ZnMgGeO$_{4}$ (space group No. 74) was studied in HSE06, where its energy of mixing from Mg2GeO4 and Zn2GeO4 in the Fd-3m structure equals -3.060 meV/atom.